compound & system & functional & remark & apparent activation energy relative to the separated neutral site and gas-phase H2 [eV] \\
\hline
near-interface oxygen vacancy in a-La2O3/a-HfO2 & 0.5 Å into the amorphous La2O3 from interface 1, total charge 0, reaction: the O vacancy + H2 → 2 H on its cations & RPBE & one path at one site in one model; the H2 is bound to the site; a doubtful saddle; no saddle lies above both ends; not checked against measurements & 0.71 \\